First-principles data

* HfZrSn<sub>2</sub>Se<sub>8</sub> (C2/m, no. 12): GGA-PBEsol (remark: doubtful: it includes the strain energy of another functional's geometry) energy of mixing from ZrSnSe4 and HfSnSe4 in the Imma structure 0.087 meV/atom